DFT results

crystal	space group	system	functional	theoretical energy gap [eV]
In4P3As	#156	-	hybrid DFT (HSE06)	1.05
Ti6RuFe	-	(100)-oriented film, ~11 Å slab cut parallel to {110} of the tetragonal parent structure, with Ni occupying the outermost Fe sites	HISS	0.00
CsK2Cl3	#71	(010) face, thickness t = 9.8 Å	vdW-DF-C09	5.02
Fr2Na3I5	#12	(010) face, thickness t = 7.4 Å	hybrid DFT (HSE06)	3.67
CdHg3Se4	#31	-	hybrid DFT (HSE06)	0.29
Ni7In3	#12	(100) face, thickness t = 19.5 Å	DFT (r2SCAN)	0.00
Ta7Nb	#139	(100) face, thickness t = 11.6 Å	DFT (r2SCAN)	0.00
Sr2InAs2	#36	(100) face, thickness t = 8.6 Å	DFT (PBEsol)	0.41